Ru2GeZn (P4/mmm) | DFT-PBEsol | electron-phonon resistivity at 300 K: 17.4 μΩ cm
Pd2P (Fm-3m), on the lattice of Cu2P | DFT-r2SCAN | electron-phonon resistivity at 300 K: 13.2 μΩ cm
LaYGaAl (F-43m) | DFT-PBEsol | electron-phonon resistivity at 300 K: 24.9 μΩ cm
ZrAgPdAl (F-43m) | DFT-PBEsol | electron-phonon resistivity at 300 K: 58.6 μΩ cm
Mg3Ir2ZnSi2 (P3m1) | DFT-PBEsol | electron-phonon resistivity at 300 K: 9.6 μΩ cm
Hf2Zr3In (P4/mmm) | DFT-r2SCAN | electron-phonon resistivity at 300 K: 57.8 μΩ cm
Pt2Zn2Si (P-3m1) | DFT-r2SCAN | electron-phonon resistivity at 300 K: 13.3 μΩ cm
NbW6 (R-3m) | DFT-PBEsol | electron-phonon resistivity at 300 K: 4.4 μΩ cm
ZrNi4Zn (F-43m) | DFT-r2SCAN | electron-phonon resistivity at 300 K: 31.9 μΩ cm
SrCu2P (I-4m2) | DFT-PBEsol | electron-phonon resistivity at 300 K: 54.5 μΩ cm
La3AgN3 (P4/mmm) | DFT-PBEsol | electron-phonon resistivity at 300 K: 32.9 μΩ cm
Ta2SiP3 (P-4m2), on the lattice of Hf2SiP3 | DFT-PBEsol | electron-phonon resistivity at 300 K: 49.8 μΩ cm
Y2RuP (Amm2) | DFT-PBEsol | electron-phonon resistivity at 300 K: 67.5 μΩ cm
BaPtAuIn (R3m) | DFT-r2SCAN | electron-phonon resistivity at 300 K: 21.5 μΩ cm
Nb3W (Fm-3m) | DFT-r2SCAN | electron-phonon resistivity at 300 K: 11.2 μΩ cm
La2AuGe (Amm2), in the unit cell of La2RhGe | DFT-r2SCAN | electron-phonon resistivity at 300 K: 70.8 μΩ cm
SrCa2Ga (P4mm) | DFT-PBEsol | electron-phonon resistivity at 300 K: 34.4 μΩ cm
TaW2Nb (Pm), in the unit cell of TaW2Mo | DFT-PBEsol | electron-phonon resistivity at 300 K: 5.1 μΩ cm
La2CuZnSi2 (P-6m2) | DFT-r2SCAN | electron-phonon resistivity at 300 K: 121.1 μΩ cm
Mg3Ir2RhGa3 (P-62m) | DFT-PBEsol | electron-phonon resistivity at 300 K: 13.3 μΩ cm
silver (Fm-3m), +0.8% [111] uniaxial strain | DFT-r2SCAN | electron-phonon resistivity at 300 K: 1.8 μΩ cm [experiment: unstrained Ag (Fm-3m): resistivity 1.62 μΩ cm (300 K, conductivity)]
MgLaScIn (F-43m) | DFT-r2SCAN | electron-phonon resistivity at 300 K: 60.2 μΩ cm
PtIrGe2 (Pmc21) | DFT-PBEsol | electron-phonon resistivity at 300 K: 20.7 μΩ cm
MgYPdAg (F-43m) | DFT-PBEsol | electron-phonon resistivity at 300 K: 21.4 μΩ cm